Computed values

Task: estimate the HSE06 result for LiSiC (space group P-3m1).
Answer: density 2.11 g/cm³ and energy above competing phases 138 meV/atom

Task: estimate the r2SCAN result for LiInSeS (space group P3m1).
Answer: density 4.75 g/cm³, energy above competing phases 76 meV/atom and cohesive energy 3.38 eV/atom

Q: What does r2SCAN give for Pt2IrTeSe5 (space group P2/m, no. 10)?
A: The density is 8.78 g/cm³, the energy above competing phases is 30 meV/atom and the cohesive energy is 4.12 eV/atom.

Q: What does r2SCAN give for K4MgP14 (space group C2/c) (no spin)?
A: The density is 1.97 g/cm³ and the cohesive energy is 3.21 eV/atom.